orthorhombic Mo₂NbSe₈V (space group No. 25) by HSE06+D3(BJ) → net magnetic moment 0.14 μB/atom
PbVAsO6 (space group P312), (11-20) surface, 10.0 Å film by r2SCAN meta-GGA → calculated band gap 1.73 eV
cubic AlCo₂Si (1 1 0) (space group No. 225), thickness t = 5.9 Å by r2SCAN meta-GGA → net magnetic moment 0.33 μB/atom
tetragonal Ga₂SbY (space group No. 123), Ge(Sb), substitution level 1/8 by r2SCAN+SOC → density of states within about 0.4 eV of the Fermi level 0.364 states/eV per atom
trigonal BFe₆Ga₂ (space group No. 157), neutral Fe(Ga), 27-atom simulation cell, with respect to the elemental phases by BEEF-vdW (remark: doubtful: it includes the strain energy of another functional's geometry) → formation energy 1.01 eV
tetragonal MoO₄Pb (space group No. 109) by DFT-LDA → calculated band gap 1.03 eV
rhombohedral Cu₃NbS₃Se (space group No. 160), Co(Cu), substitution level 1/12 by TM → net spin moment of the cell 2 μB, largest spin moment on one atom 1.748 μB
monoclinic Cs₃I₅Rb₂ (space group No. 12) by DFT-LDA → hole mass (harmonic mean over directions) 1.155 m_e
tetragonal Rh₈Ti (space group No. 139) by DFT (PBEsol) → density of states within about 0.2 eV of the Fermi level 1.270 states/eV per atom, shear modulus (Hill average) 150.1 GPa, Young's modulus (Hill average) 381.2 GPa, elastic constant C11 501.4 GPa, elastic constant C12 117.7 GPa, elastic constant C13 210.6 GPa
monoclinic AlCa₂O₆Ta (space group No. 14), F(O) (site 1 of 3), substitution level 1/24 by HSE06 hybrid DFT → calculated widest gap near the Fermi level 4.413 eV, calculated gap between filled and empty levels 1.413 eV, net spin moment of the cell 1 μB, largest spin moment on one atom 0.430 μB
β′-MoO₃, Cu(Mo) (site 2 of 2), substitution level 1/8 by WC (remark: doubtful: it includes the strain energy of another functional's geometry) → substitution energy 11.47 eV
orthorhombic AgBa₂In₇ (space group No. 21) by rMS-RPBEl → density of states within about 0.4 eV of the Fermi level 0.373 states/eV per atom
tetragonal Cr₃Mn₄ (space group No. 139) by PBEsol+DMFT → calculated band gap 0.00 eV
LiTiRhPb (space group F-43m) by ωB97X → onset of strong absorption (10 per μm) 5.704 eV, reflectance at 589 nm 27.38 %, refractive index at 589 nm 3.195, extinction coefficient at 589 nm 0.000, refractive index at 193 nm 4.615, extinction coefficient at 193 nm 3.599
monoclinic Cd₄FeOSe₂Te₂ (space group No. 5) by DFT (PBEsol) → net magnetic moment 0.40 μB/atom
tetragonal As₂SeSiY₄ (1 0 0) (space group No. 119), thickness t = 5.7 Å by DFT-LDA → density of states within about 0.2 eV of the Fermi level 0.092 states/eV per atom